Relaxed structures from a DFT study of Cd on Si's site at the perfect 60° dislocation in Si (Fd-3m)

They can include metastable forms and reference structures, such as a clean host or a free molecule. Learned potentials proposed many of the starting structures, and made any amorphous part.

The defect in the dipole's cell (CdSi575, charge -2), relaxed in r2SCAN:
576
Lattice="18.2425 -18.9558 -1.0481 21.6862 18.9558 0.6063 0 0 15.3992" pbc="T T T"
Si 23.82 -0.4 -0.184
Si 25.944 0.484 -0.191
Si 17.624 -2.763 -0.063
Si 19.826 -16.199 0.01
Si 22.111 -15.401 0.022
Si 20.051 -6.722 0.05
Si 22.261 -5.922 0.046
Si 15.475 -3.599 0.006
Si 22.08 -3.555 -0.021
Si 24.28 -2.746 -0.013
Si 15.48 -15.434 0.065
Si 15.635 -13.083 0.134
Si 22.276 -13.032 0.071
Si 17.841 -12.251 0.088
Si 24.549 -12.267 0.11
Si 17.89 -9.892 0.106
Si 24.598 -9.872 0.106
Si 20.1 -9.086 0.081
Si 13.5 -6.836 0.144
Si 26.846 -6.642 0.113
Si 15.641 -5.952 0.086
Si 29.059 -3.285 0.128
Si 11.298 -3.182 0.139
Si 13.538 -9.154 0.174
Si 26.854 -9.069 0.164
Si 29.099 -5.749 0.165
Si 11.339 -9.885 0.342
Si 31.536 -2.638 0.332
Si 10.893 -0.934 0.329
Si 32.23 -0.329 0.44
Si 9.128 -6.145 0.48
Si 38.806 -0.422 0.516
Si 34.505 0.396 0.514
Si 6.913 -6.786 0.603
Si 9.144 -3.86 0.585
Si 34.946 2.731 0.728
Si 4.994 -2.747 0.755
Si 30.791 3.836 0.891
Si 33.022 6.766 0.879
Si 5.438 -0.411 0.968
Si 7.712 0.309 1.038
Si 1.153 0.413 0.976
Si 30.807 6.122 1
Si 29.046 0.904 1.136
Si 8.402 2.618 1.133
Si 28.596 9.864 1.139
Si 28.636 3.152 1.331
Si 10.843 3.288 1.342
Si 10.842 5.741 1.296
Si 26.436 6.815 1.334
Si 13.092 9.039 1.322
Si 26.397 9.133 1.306
Si 24.303 13.068 1.349
Si 17.673 5.913 1.432
Si 24.287 5.95 1.4
Si 13.1 6.621 1.368
Si 19.885 6.711 1.43
Si 19.833 9.075 1.401
Si 15.343 9.863 1.377
Si 22.044 9.884 1.375
Si 22.095 12.242 1.395
Si 15.386 12.262 1.366
Si 17.666 13.022 1.416
Si 24.462 15.419 1.418
Si 15.621 2.723 1.494
Si 22.303 2.749 1.541
Si 17.827 3.548 1.513
Si 24.446 3.603 1.482
Si 17.867 15.39 1.478
Si 20.141 16.188 1.486
Si 13.973 -0.459 1.673
Si 20.534 -0.411 1.726
Si 27.177 -0.297 1.74
Si 16.111 0.386 1.66
Si 22.711 0.406 1.729
Si 18.757 -15.399 1.946
Si 18.742 -3.57 1.884
Si 25.543 -3.492 1.933
Si 14.371 -2.81 1.924
Si 20.92 -2.761 1.875
Si 16.52 -16.238 1.969
Si 18.93 -13.038 2.002
Si 21.168 -12.236 1.996
Si 21.222 -9.868 2.005
Si 16.793 -9.1 2.036
Si 23.46 -9.076 2.021
Si 16.737 -6.746 2.012
Si 23.423 -6.695 1.983
Si 18.921 -5.93 1.966
Si 25.659 -5.879 2.017
Si 12.361 -3.911 2.044
Si 27.795 -2.613 2.001
Si 14.572 -12.265 2.067
Si 14.61 -9.929 2.095
Si 27.976 -9.917 2.109
Si 30.222 -6.611 2.125
Si 12.434 -6.193 2.122
Si 32.516 -5.876 2.241
Si 10.235 -9.167 2.305
Si 32.632 -3.486 2.276
Si 34.989 -2.763 2.346
Si 31.168 0.705 2.262
Si 10.229 -6.867 2.366
Si 35.5 -0.43 2.437
Si 8.129 -2.953 2.545
Si 37.77 0.381 2.456
Si 5.866 -5.965 2.551
Si 5.944 -3.639 2.646
Si 33.951 3.609 2.67
Si 10.848 -0.901 2.774
Si 31.746 2.931 2.759
Si 34.053 5.939 2.775
Si 2.196 -0.397 2.901
Si 4.483 0.406 2.938
Si 8.571 -0.671 2.957
Si 4.956 2.744 2.994
Si 29.714 6.824 2.975
Si 29.696 9.126 3.036
Si 7.302 3.467 3.06
Si 7.422 5.859 3.092
Si 27.548 6.042 3.24
Si 9.711 6.602 3.197
Si 11.966 9.906 3.218
Si 25.308 9.935 3.225
Si 12.15 2.622 3.322
Si 14.289 5.867 3.311
Si 16.52 6.693 3.346
Si 23.182 6.744 3.318
Si 16.48 9.074 3.31
Si 23.131 9.093 3.294
Si 18.72 9.86 3.328
Si 18.772 12.229 3.337
Si 25.346 12.26 3.259
Si 21.014 13.03 3.333
Si 25.553 2.798 3.412
Si 14.399 3.487 3.387
Si 21.168 3.559 3.444
Si 27.645 3.716 3.365
Si 21.003 5.918 3.362
Si 21.206 15.391 3.398
Si 23.445 16.22 3.376
Si 12.689 0.303 3.502
Si 18.986 2.749 3.46
Si 17.217 -0.427 3.626
Si 19.377 0.403 3.619
Si 23.926 -0.389 3.676
Si 26.097 0.487 3.674
Si 22.106 -3.551 3.811
Si 17.618 -2.771 3.794
Si 24.325 -2.74 3.832
Si 19.823 -16.196 3.86
Si 15.462 -15.434 3.902
Si 22.106 -15.393 3.871
Si 22.274 -13.027 3.919
Si 17.839 -12.253 3.935
Si 20.101 -9.084 3.929
Si 20.052 -6.719 3.896
Si 15.638 -5.96 3.941
Si 22.264 -5.919 3.896
Si 15.476 -3.605 3.851
Si 11.221 -3.002 3.855
Si 15.629 -13.08 3.972
Si 24.547 -12.263 3.958
Si 17.889 -9.892 3.954
Si 24.595 -9.869 3.956
Si 26.852 -9.07 4.016
Si 13.511 -6.877 4.049
Si 26.84 -6.643 3.97
Si 29.094 -5.759 4.033
Si 29.072 -3.308 3.976
Si 13.541 -9.187 4.053
Si 11.335 -9.91 4.197
Si 31.503 -2.646 4.194
Si 32.053 -0.306 4.21
Si 9.137 -6.1 4.319
Si 34.4 0.404 4.327
Si 6.923 -6.759 4.444
Si 9.137 -3.801 4.41
Si 38.807 -0.429 4.367
Si 5.027 -2.748 4.62
Si 34.92 2.731 4.562
Si 33.011 6.738 4.737
Si 1.135 0.419 4.818
Si 30.798 3.778 4.77
Si 5.543 -0.423 4.858
Si 30.797 6.076 4.862
Si 7.885 0.289 4.975
Si 8.437 2.626 4.993
Si 28.599 9.888 4.984
Si 26.424 6.854 5.13
Si 26.394 9.165 5.127
Si 10.859 3.299 5.199
Si 10.849 5.75 5.15
Si 24.288 5.955 5.232
Si 13.1 6.638 5.211
Si 13.085 9.066 5.166
Si 15.342 9.865 5.227
Si 22.047 9.881 5.229
Si 22.099 12.24 5.249
Si 15.385 12.26 5.227
Si 24.311 13.063 5.21
Si 15.614 2.715 5.341
Si 28.712 2.976 5.323
Si 24.437 3.605 5.314
Si 17.672 5.908 5.285
Si 19.885 6.706 5.284
Si 19.836 9.071 5.253
Si 17.662 13.019 5.264
Si 17.832 15.386 5.315
Si 24.488 15.417 5.281
Si 20.119 16.186 5.324
Si 22.296 2.753 5.379
Si 17.825 3.54 5.365
Si 13.842 -0.506 5.497
Si 20.544 -0.412 5.549
Si 16.01 0.37 5.496
Si 22.708 0.409 5.542
Si 18.748 -3.574 5.725
Si 20.925 -2.761 5.707
Si 27.238 -0.321 5.674
Si 16.504 -16.234 5.812
Si 18.748 -15.403 5.794
Si 21.165 -12.24 5.847
Si 23.419 -6.7 5.836
Si 18.929 -5.932 5.817
Si 12.289 -3.742 5.81
Si 25.537 -3.501 5.795
Si 14.373 -2.814 5.765
Si 27.795 -2.646 5.847
Si 18.925 -13.042 5.852
Si 14.59 -12.279 5.923
Si 21.218 -9.871 5.856
Si 16.799 -9.098 5.887
Si 23.457 -9.081 5.874
Si 16.746 -6.743 5.862
Si 12.386 -6.067 5.938
Si 25.654 -5.886 5.878
Si 14.628 -9.953 5.955
Si 27.976 -9.912 5.963
Si 30.219 -6.603 6
Si 10.238 -9.149 6.145
Si 32.513 -5.865 6.097
Si 32.628 -3.471 6.142
Si 10.221 -6.846 6.205
Si 34.985 -2.758 6.195
Si 31.365 0.649 6.23
Si 35.457 -0.419 6.253
Si 37.748 0.384 6.287
Si 5.883 -5.96 6.407
Si 8.19 -2.953 6.42
Si 29.085 0.878 6.412
Si 5.988 -3.63 6.513
Si 33.995 3.618 6.536
Si 31.808 2.931 6.636
Si 34.07 5.944 6.63
Si 2.177 -0.393 6.726
Si 4.445 0.418 6.745
Si 4.956 2.749 6.834
Si 29.706 6.845 6.815
Si 8.773 -0.729 6.915
Si 7.302 3.482 6.899
Si 7.421 5.869 6.938
Si 29.699 9.145 6.876
Si 9.71 6.609 7.046
Si 27.57 3.887 7.133
Si 27.501 6.169 7.058
Si 23.141 9.085 7.146
Si 11.965 9.911 7.075
Si 25.326 9.909 7.086
Si 25.364 12.246 7.115
Si 12.153 2.59 7.18
Si 25.539 2.817 7.234
Si 14.396 3.476 7.233
Si 14.286 5.858 7.152
Si 21.013 5.915 7.213
Si 16.516 6.688 7.195
Si 23.197 6.732 7.169
Si 16.477 9.07 7.16
Si 18.717 9.858 7.174
Si 18.769 12.226 7.186
Si 21.009 13.029 7.18
Si 21.198 15.388 7.23
Si 23.431 16.225 7.208
Si 18.995 2.747 7.309
Si 21.18 3.554 7.298
Si 17.221 -0.422 7.443
Si 12.753 0.277 7.425
Si 23.813 -0.4 7.505
Si 19.395 0.399 7.45
Si 25.937 0.486 7.479
Si 22.081 -3.557 7.648
Si 17.625 -2.764 7.637
Si 19.826 -16.2 7.706
Si 22.11 -15.401 7.72
Si 20.051 -6.723 7.749
Si 22.261 -5.923 7.75
Si 15.476 -3.599 7.706
Si 24.279 -2.745 7.673
Si 15.477 -15.435 7.766
Si 15.634 -13.084 7.834
Si 22.276 -13.032 7.77
Si 17.84 -12.251 7.787
Si 24.549 -12.268 7.811
Si 17.89 -9.892 7.805
Si 24.597 -9.872 7.809
Si 20.1 -9.086 7.781
Si 13.5 -6.835 7.844
Si 26.843 -6.641 7.829
Si 15.641 -5.952 7.786
Si 29.044 -3.282 7.84
Si 11.298 -3.182 7.842
Si 13.539 -9.153 7.874
Si 26.852 -9.069 7.871
Si 29.093 -5.746 7.91
Si 11.34 -9.885 8.041
Si 10.894 -0.934 8.03
Si 31.524 -2.64 8.079
Si 9.128 -6.145 8.181
Si 38.806 -0.423 8.207
Si 32.22 -0.33 8.154
Si 34.498 0.394 8.223
Si 6.913 -6.787 8.303
Si 9.144 -3.86 8.287
Si 34.944 2.73 8.43
Si 4.994 -2.747 8.454
Si 30.792 3.837 8.597
Si 33.022 6.766 8.579
Si 5.438 -0.412 8.666
Si 7.712 0.309 8.736
Si 1.153 0.413 8.669
Si 30.807 6.122 8.7
Si 8.402 2.618 8.831
Si 28.596 9.863 8.84
Si 29.029 0.898 8.862
Si 28.639 3.15 9.035
Si 10.843 3.288 9.04
Si 10.842 5.741 8.995
Si 13.101 6.619 9.05
Si 26.437 6.814 9.036
Si 13.093 9.036 9.005
Si 26.396 9.132 9.007
Si 24.303 13.067 9.047
Si 17.675 5.912 9.131
Si 24.292 5.937 9.095
Si 19.887 6.71 9.13
Si 19.834 9.074 9.1
Si 15.341 9.865 9.073
Si 22.045 9.881 9.075
Si 22.095 12.24 9.093
Si 15.383 12.264 9.083
Si 17.664 13.022 9.111
Si 24.462 15.419 9.116
Si 15.623 2.721 9.193
Si 22.307 2.747 9.239
Si 17.83 3.546 9.212
Si 24.457 3.585 9.175
Si 17.864 15.39 9.15
Si 20.14 16.188 9.164
Si 13.976 -0.46 9.373
Si 20.538 -0.413 9.422
Si 27.123 -0.276 9.402
Si 16.115 0.385 9.36
Si 22.714 0.405 9.429
Si 18.76 -15.399 9.643
Si 18.755 -3.568 9.579
Si 25.518 -3.478 9.604
Si 14.375 -2.81 9.625
Si 20.938 -2.761 9.566
Si 27.691 -2.54 9.633
Si 16.526 -16.237 9.666
Si 18.931 -13.038 9.7
Si 21.168 -12.237 9.695
Si 21.222 -9.868 9.705
Si 16.795 -9.099 9.736
Si 23.458 -9.077 9.724
Si 16.74 -6.745 9.711
Si 23.432 -6.693 9.686
Si 18.924 -5.929 9.667
Si 25.665 -5.871 9.734
Si 12.364 -3.911 9.745
Si 14.573 -12.265 9.767
Si 14.611 -9.928 9.794
Si 27.977 -9.923 9.813
Si 12.435 -6.193 9.822
Si 30.223 -6.659 9.852
Si 10.235 -9.167 10.005
Si 32.508 -5.867 9.953
Si 32.689 -3.472 10.001
Si 35.022 -2.767 10.025
Si 31.165 0.69 9.988
Si 10.23 -6.867 10.066
Si 35.517 -0.43 10.136
Si 37.78 0.381 10.149
Si 8.126 -2.953 10.246
Si 5.865 -5.965 10.251
Si 5.941 -3.638 10.347
Si 33.951 3.608 10.374
Si 10.848 -0.901 10.475
Si 31.746 2.922 10.46
Si 34.053 5.939 10.474
Si 2.193 -0.398 10.596
Si 4.481 0.405 10.635
Si 8.57 -0.671 10.657
Si 4.954 2.741 10.693
Si 29.713 6.823 10.676
Si 29.696 9.126 10.736
Si 7.3 3.464 10.758
Si 7.42 5.854 10.792
Si 27.548 6.04 10.941
Si 9.709 6.599 10.895
Si 11.977 9.882 10.899
Si 25.308 9.935 10.926
Si 12.15 2.622 11.021
Si 14.287 5.872 11.004
Si 16.52 6.693 11.043
Si 23.187 6.733 11.016
Si 16.478 9.073 11.009
Si 23.133 9.086 10.993
Si 18.718 9.862 11.025
Si 18.772 12.231 11.035
Si 25.344 12.261 10.959
Si 21.013 13.031 11.029
Si 25.553 2.788 11.118
Si 14.398 3.491 11.082
Si 21.173 3.558 11.144
Si 27.643 3.714 11.068
Si 21.004 5.917 11.061
Si 21.197 15.392 11.087
Si 23.439 16.22 11.07
Si 12.691 0.304 11.201
Si 18.991 2.747 11.159
Si 17.222 -0.425 11.328
Si 19.385 0.4 11.32
Si 23.923 -0.391 11.377
Si 26.091 0.482 11.381
Si 22.115 -3.547 11.514
Si 17.632 -2.769 11.493
Si 24.33 -2.739 11.533
Si 19.821 -16.2 11.559
Si 15.483 -15.418 11.6
Si 22.101 -15.4 11.57
Si 22.267 -13.037 11.619
Si 17.846 -12.246 11.635
Si 20.105 -9.081 11.629
Si 20.057 -6.716 11.596
Si 15.64 -5.959 11.641
Si 22.269 -5.916 11.596
Si 15.487 -3.604 11.55
Cd 29.164 -3.235 11.634
Si 11.221 -3.002 11.555
Si 15.639 -13.069 11.672
Si 24.537 -12.278 11.657
Si 17.894 -9.887 11.654
Si 24.586 -9.892 11.655
Si 26.831 -9.089 11.715
Si 13.513 -6.876 11.748
Si 26.863 -6.68 11.671
Si 29.101 -5.837 11.736
Si 13.542 -9.186 11.753
Si 11.337 -9.91 11.896
Si 31.651 -2.588 11.92
Si 32.153 -0.29 11.915
Si 9.136 -6.099 12.018
Si 34.449 0.445 12.029
Si 6.923 -6.759 12.144
Si 9.137 -3.801 12.11
Si 38.81 -0.43 12.065
Si 5.019 -2.748 12.32
Si 34.951 2.754 12.263
Si 33.012 6.738 12.436
Si 1.136 0.416 12.516
Si 30.798 3.777 12.469
Si 5.539 -0.423 12.557
Si 30.799 6.075 12.562
Si 7.882 0.289 12.674
Si 8.435 2.625 12.692
Si 28.599 9.888 12.684
Si 10.848 5.748 12.849
Si 26.424 6.854 12.83
Si 26.393 9.165 12.827
Si 10.858 3.298 12.899
Si 24.29 5.948 12.937
Si 13.1 6.636 12.909
Si 13.086 9.058 12.865
Si 15.341 9.864 12.925
Si 22.046 9.881 12.927
Si 22.097 12.241 12.947
Si 15.389 12.259 12.925
Si 24.308 13.064 12.909
Si 15.612 2.722 13.041
Si 28.714 2.966 13.021
Si 24.441 3.597 13.023
Si 17.671 5.909 12.983
Si 19.884 6.708 12.983
Si 19.833 9.074 12.952
Si 17.665 13.019 12.963
Si 17.845 15.387 13.012
Si 24.478 15.419 12.98
Si 20.124 16.185 13.023
Si 22.298 2.754 13.082
Si 17.826 3.541 13.064
Si 13.844 -0.504 13.196
Si 16.011 0.374 13.196
Si 22.713 0.411 13.246
Si 20.55 -0.413 13.256
Si 18.759 -3.571 13.431
Si 20.939 -2.761 13.417
Si 27.209 -0.326 13.412
Si 16.511 -16.233 13.513
Si 18.752 -15.403 13.495
Si 21.165 -12.24 13.547
Si 23.428 -6.699 13.534
Si 18.932 -5.93 13.517
Si 12.292 -3.742 13.508
Si 25.523 -3.492 13.523
Si 14.377 -2.813 13.462
Si 18.926 -13.042 13.552
Si 14.593 -12.277 13.622
Si 21.219 -9.871 13.556
Si 16.801 -9.096 13.586
Si 23.456 -9.082 13.57
Si 16.748 -6.741 13.562
Si 12.387 -6.067 13.637
Si 25.662 -5.882 13.562
Si 27.714 -2.608 13.614
Si 14.63 -9.952 13.655
Si 27.978 -9.919 13.658
Si 30.226 -6.65 13.67
Si 10.238 -9.149 13.844
Si 32.512 -5.861 13.787
Si 32.709 -3.463 13.829
Si 10.221 -6.846 13.904
Si 35.029 -2.761 13.916
Si 31.379 0.647 13.912
Si 35.481 -0.417 13.952
Si 37.761 0.384 13.991
Si 5.882 -5.96 14.107
Si 8.187 -2.952 14.119
Si 29.089 0.856 14.088
Si 5.984 -3.629 14.211
Si 33.998 3.621 14.233
Si 31.811 2.927 14.332
Si 34.072 5.946 14.33
Si 2.173 -0.393 14.428
Si 4.442 0.417 14.446
Si 4.953 2.747 14.535
Si 29.706 6.844 14.514
Si 8.77 -0.728 14.615
Si 7.3 3.479 14.6
Si 7.419 5.864 14.637
Si 29.699 9.144 14.575
Si 9.709 6.606 14.746
Si 27.567 3.882 14.828
Si 27.501 6.166 14.756
Si 23.139 9.088 14.845
Si 11.977 9.89 14.79
Si 25.325 9.91 14.785
Si 25.362 12.247 14.814
Si 12.152 2.592 14.879
Si 14.393 3.481 14.935
Si 14.282 5.865 14.857
Si 21.011 5.917 14.913
Si 16.515 6.689 14.895
Si 23.195 6.735 14.868
Si 16.476 9.069 14.858
Si 18.715 9.86 14.876
Si 18.769 12.228 14.886
Si 21.008 13.03 14.88
Si 21.189 15.39 14.938
Si 23.425 16.225 14.914
Si 18.994 2.748 15.01
Si 25.534 2.82 14.962
Si 21.178 3.556 14.997
Si 17.219 -0.421 15.144
Si 12.752 0.278 15.123
Si 19.395 0.4 15.151
